formula, system, method, remark, result
CH3 adsorbed on Ir(111) precovered with 2.5 Me-amd per nm², "1.61 nm² cell, Me-amd: N,N'-dimethylacetamidinate", RPBE//rev-vdW-DF2, the same calculation in rev-vdW-DF2 missed its lab check on clean surfaces, energy of adsorption (negative = exothermic) -1.43 eV
WF6 on the Si-terminated tetragonal WSi2(112) surface at an initial W coverage of 18.5 atoms/nm², lateral cell area: 1.24 nm², optB88-vdW//rev-vdW-DF2, the same calculation in rev-vdW-DF2 missed its lab check on clean surfaces; an adsorbed state may be short-lived; it may split as it lands; the layer is metastable, energy of adsorption (negative = exothermic) -4.68 eV
"ClF3 adsorbed on amine-functionalized monoclinic HfO2(001) with bridging NH2 and bridging OH at 3.8 and 3.8 per nm², respectively", "molecular adsorption, coverage 0.95 nm⁻²", HSE06-D3//r2SCAN+rVV10, "not checked against measurements; the surface is metastable, as it has a lower form; at best metastable, as a reacted form is lower in r2SCAN+rVV10", "adsorption energy, defined as E(adsorbate/surface) − E(surface) − E(free adsorbate) -0.52 eV"
"O3 on Si-H- and NH-terminated β-Si3N4(0001) (6.0 and 6.0 per nm², respectively)", "molecular adsorption, coverage 0.67 nm⁻²", r2SCAN+rVV10, "not checked against measurements; the gap nearly closes, so it's sensitive to the cell and method; at best metastable, as a reacted form is lower in r2SCAN+rVV10", "adsorption energy, defined as E(adsorbate/surface) − E(surface) − E(free adsorbate) -0.51 eV"
"Ta(NtBu)(NEt2)3 adsorbed on fluorinated bixbyite In2O3(111), with 3.4 bridging F per nm²", "molecular adsorption, coverage 0.56 nm⁻²", RPBE-D3//r2SCAN+rVV10, not checked against measurements; a bond of the surface opens, "adsorption energy, defined as E(adsorbate/surface) − E(surface) − E(free adsorbate) -0.96 eV"
"ZnEt2 adsorbed on hydroxylated tetragonal SrTiO3(001), SrO-ended, with 3.3 OH that bridge two Sr and 3.3 lattice OH per nm²", "molecular adsorption, coverage 0.83 nm⁻²", rev-vdW-DF2//r2SCAN+rVV10, "not checked against measurements; the real surface's reconstruction is left out; the surface is metastable, as it has a lower form; a bond of the surface opens", "adsorption energy, defined as E(adsorbate/surface) − E(surface) − E(free adsorbate) -1.26 eV"
"B2H6 on NH-terminated θ-TaN(0001), a complete NH layer occupying the next N sites", "molecular adsorption, coverage 1.12 nm⁻²", vdW-DF2, not checked against measurements; an idealized termination, "adsorption energy, defined as E(adsorbate/surface) − E(surface) − E(free adsorbate) -0.28 eV"
BCl3 adsorbed on α-cristobalite SiO2(101) with 4.9 Cl per nm², "molecular adsorption, coverage 0.61 nm⁻²", r2SCAN+rVV10, not checked against measurements, "adsorption energy, defined as E(adsorbate/surface) − E(surface) − E(free adsorbate) -0.30 eV"